{"formula": "2H-AlAuO2", "xc": "r²SCAN+rVV10", "ΔEf [eV per atom]": -2.1}
{"formula": "F6MgMnRb2", "sg": "Fm-3m, No. 225", "xc": "r²SCAN+U", "computed minimum direct band gap [eV]": 5.06, "computed band gap including spin-orbit coupling [eV]": 5.06}
{"formula": "CsSr2I5", "sg": "P21/c", "xc": "HSE06", "computed Eg [eV]": 4.7}
{"formula": "Mg2O3V", "sg": "I4/mmm, No. 139", "xc": "r2SCAN", "K0 [GPa]": 176}